[PBEsol] BaHSeBr [Cmc21]: directionally averaged hole effective mass (harmonic mean) = 1.489 m_0